| Compound | Symmetry | Case | Method | Remark | Result |
|---|---|---|---|---|---|
| In4Te3 | No. 166 | (10-11) surface plane, 11.1 Å slab | PBEsol | - | mean nearest-neighbour distance 2.985 Å; extent of the slab's atomic coordinates along the surface normal 10.10 Å; shortest interatomic distance d_min 2.898 Å |
| HfO2 | No. 137 | (100) surface plane, 3.6 Å slab | r2SCAN | - | mean nearest-neighbour distance 1.982 Å; extent of the slab's atomic coordinates along the surface normal 1.874 Å; shortest interatomic distance d_min 1.982 Å |
| ZrPtSn | F-43m | (110) surface, 13.6 Å film | r2SCAN | - | mean nearest-neighbour distance 2.706 Å; extent of the slab's atomic coordinates along the surface normal 11.69 Å; shortest interatomic distance d_min 2.595 Å |
| V2MnCoSb2 | R3m | (11-20) surface, 4.1 Å film | PBE | doubtful | mean nearest-neighbour distance 2.194 Å; extent of the slab's atomic coordinates along the surface normal 2.849 Å; shortest interatomic distance d_min 1.877 Å |
| MoSTe | No. 186 | two-dimensional structure, 3 layers thick | PBE+D3(BJ) | - | mean nearest-neighbour distance 2.516 Å; separation of the outermost nuclei along the surface normal 16.26 Å; average spacing between neighboring layers 6.435 Å |
| Bi2Ca | No. 63 | (001) surface plane, 4.5 Å slab | PBEsol | - | mean nearest-neighbour distance 3.066 Å; extent of the slab's atomic coordinates along the surface normal 2.579 Å; shortest interatomic distance d_min 2.961 Å |
| TaAlO4 | No. 119 | (100) surface plane, 3.8 Å slab | LDA | - | mean nearest-neighbour distance 1.845 Å; extent of the slab's atomic coordinates along the surface normal 2.931 Å; shortest interatomic distance d_min 1.820 Å |
| WTaS2Te2 | No. 8 | two-dimensional structure, 1 monolayer | r2SCAN+D3(BJ) | - | mean nearest-neighbour distance 2.530 Å; separation of the outermost nuclei along the surface normal 3.367 Å; lattice constant a 3.442 Å; b 5.974 Å |
| Ta2As3P | Cm | (010) surface, 10.0 Å film | PBEsol | - | mean nearest-neighbour distance 2.525 Å; extent of the slab's atomic coordinates along the surface normal 8.582 Å; shortest interatomic distance d_min 2.411 Å |
| In2SbI | No. 186 | two-dimensional structure, 1 monolayer | r2SCAN+D3(BJ) | - | mean nearest-neighbour distance 2.924 Å; separation of the outermost nuclei along the surface normal 5.548 Å; lattice constant a 4.581 Å |
| alpha-cristobalite SiO2 | - | (001) surface plane, 8.9 Å slab | PBE | - | mean nearest-neighbour distance 1.596 Å; extent of the slab's atomic coordinates along the surface normal 8.128 Å; shortest interatomic distance d_min 1.527 Å |
| TiO2-II | - | (010) surface plane, 8.2 Å slab | PBEsol | - | mean nearest-neighbour distance 1.835 Å; extent of the slab's atomic coordinates along the surface normal 7.044 Å; shortest interatomic distance d_min 1.797 Å |
| AlAgSSe | No. 9 | (010) surface plane, 8.3 Å slab | PBE | - | mean nearest-neighbour distance 2.372 Å; extent of the slab's atomic coordinates along the surface normal 7.426 Å; shortest interatomic distance d_min 2.263 Å |
| VTiHfN3 | No. 44 | (010) surface plane, 8.7 Å slab | PBE | - | mean nearest-neighbour distance 2.091 Å; extent of the slab's atomic coordinates along the surface normal 6.738 Å; shortest interatomic distance d_min 2.046 Å |
| GaIn2Se2S | No. 8 | two-dimensional structure, 2 layers thick | PBE+D3(BJ) | - | mean nearest-neighbour distance 2.531 Å; separation of the outermost nuclei along the surface normal 13.44 Å; average spacing between neighboring layers 8.153 Å |
| Cd6Te5Se | No. 157 | (10-10) surface plane, 6.9 Å slab | PBE | - | mean nearest-neighbour distance 2.772 Å; extent of the slab's atomic coordinates along the surface normal 4.987 Å; shortest interatomic distance d_min 2.697 Å |